{"formula": "In7GaTe2Se6", "sg": "Pm", "xc": "r2SCAN+D3(BJ)", "a-axis lattice constant [Å]": 7.045, "lattice parameter b [Å]": 4.065, "unit-cell edge length c [Å]": 17.00}
{"formula": "TaMnGa2", "sg": "P4/mmm", "case": "neutral antisite Mn on the Ga sublattice (Mn_Ga), 32-atom supercell", "xc": "DFT (PBEsol)", "average DOS within approximately ±0.4 eV of the Fermi level [states/eV per atom]": 0.570, "spin polarisation of the electronic states near the Fermi level [%]": -2.26, "highest spin magnetic moment among all atomic sites [Bohr magnetons]": 2.862}
{"formula": "Hf2Pt9Sb", "sg": "P4/mmm", "case": "neutral Pt-site vacancy (V_Pt) (site 2 of 4), 24-atom supercell, referenced to the pure elements", "xc": "r2SCAN+rVV10", "remark": "doubtful: it includes the strain energy of another functional's geometry", "formation enthalpy [eV]": 2.23}
{"formula": "Cd2Zn2Se3Te", "sg": "Pm", "case": "neutral antisite Te on the Cd sublattice (Te_Cd) (site 3 of 4), 32-atom supercell, referenced to the pure elements", "xc": "DFT (PBEsol)", "remark": "doubtful", "formation enthalpy [eV]": 2.72}
{"formula": "Nb6AlSi2C3", "sg": "Cmcm", "xc": "r2SCAN+rVV10", "remark": "doubtful: the average over energy may be far from the value at the Fermi level itself, and can even change the other way", "average DOS within approximately ±0.4 eV of the Fermi level [states/eV per atom]": 0.373}
{"formula": "Sr2BeP2(100)", "sg": "Cmc2_1", "case": "3.9 Å slab", "xc": "hybrid DFT (HSE06)", "E_vac − E_VBM [eV]": 4.56}
{"formula": "LaAg2SnGe", "sg": "I4mm", "case": "Ga dopant on a Ge site (Ga_Ge), substituted fraction x = 1/5", "xc": "DFT (r2SCAN)", "substitution energy [eV]": -0.06}
{"formula": "ordered Sr0.375Ca0.625", "sg": "Cmmm", "case": "Hf dopant on a Ca site (Hf_Ca) (site 2 of 3), substituted fraction x = 1/20", "xc": "DFT (PBEsol)", "substitution energy [eV]": 2.45}
{"formula": "MgCdSeTe", "sg": "Cc", "xc": "DFT (PBEsol)", "me* [m_0]": 0.13}
{"formula": "Ta5As2P3", "sg": "P-6m2", "case": "neutral P-on-As antisite, 30-atom cell", "xc": "DFT (r2SCAN)", "average displacement of first-nearest-neighbor atoms away from the defect site [Å]": -0.047, "max. displacement of host atoms [Å]": 0.047}
{"formula": "La5Sb3Br", "sg": "P63/mcm", "case": "neutral H interstitial, 36-atom cell", "xc": "DFT (r2SCAN)", "max. displacement of host atoms [Å]": 0.214}
{"formula": "ScPdAu4(010)", "sg": "C2/m", "case": "4.3 Å slab", "xc": "HSE12s", "work function φ [eV]": 4.96}
{"formula": "Ti2MnIn(110)", "sg": "P4/mmm", "case": "8.5 Å slab", "xc": "HISS", "remark": "doubtful: it includes the strain energy of another functional's geometry", "specific surface energy [J/m²]": 2.07}
{"formula": "Al5As2Sb3", "sg": "Cm", "xc": "hybrid DFT (HSE06)", "calculated max. energy gap near EF [eV]": 1.649, "calculated HOMO-LUMO gap [eV]": 1.649}
{"formula": "Ca3SnSe4(110)", "sg": "P4/mmm", "case": "11.8 Å slab", "xc": "DFT (r2SCAN)", "E_vac − E_VBM [eV]": 4.29}
{"formula": "BaZn2Al2Ga3", "sg": "Cm", "xc": "PET-MAD-S 1.6 (machine-learned potential)", "volume per atom [Å³/atom]": 20.0}
{"formula": "In2GeSTe2", "sg": "I4mm", "case": "As dopant on a S site (As_S), substituted fraction x = 1/5", "xc": "rMS-RPBEl", "average DOS within approximately ±0.4 eV of the Fermi level [states/eV per atom]": 0.368}
{"formula": "YAlSi", "case": "(110) surface slab, film thickness ~7 Å, plane indexed on the ordered lattice, Cd replacing the outermost Al atoms", "xc": "DFT (PBEsol)", "mean nearest-neighbour distance [Å]": 2.590, "thickness between the outermost atoms [Å]": 5.838, "dNN between a substituted site and the rest of the film [Å]": 2.563}
{"formula": "Cu2In3", "sg": "P-3m1", "case": "neutral Cu vacancy, 30-atom cell", "xc": "r2SCAN+SOC", "average DOS within approximately ±0.4 eV of the Fermi level [states/eV per atom]": 0.340}
{"formula": "Ba2RhNi2", "sg": "R-3m", "case": "(10-10) surface, 3.7 Å film", "xc": "DFT (PBEsol)", "remark": "doubtful: a label or description may not fit the structure that was computed", "work function φ [eV]": 2.14}
{"formula": "L21 Co2FeSi", "case": "Ru dopant on a Co site (Ru_Co), substituted fraction x = 1/16", "xc": "DFT-LDA", "average DOS within approximately ±0.4 eV of the Fermi level [states/eV per atom]": 1.209, "spin polarisation of the electronic states near the Fermi level [%]": -61.26, "highest spin magnetic moment among all atomic sites [Bohr magnetons]": 2.542}
{"formula": "TiNi2Cu", "sg": "Pmmn", "xc": "DFT-LDA", "calculated Eg [eV]": 0.00}
{"formula": "SrPd2GaSn", "sg": "P4/nmm", "xc": "PET-MAD-S 1.6 (machine-learned potential)", "remark": "without LO-TO splitting", "highest optical phonon frequency at Γ [cm⁻¹]": 186}
{"formula": "Y2PdCuAl4(010)", "sg": "Amm2", "case": "6.4 Å slab", "xc": "hybrid DFT (HSE06)", "work function φ [eV]": 4.01}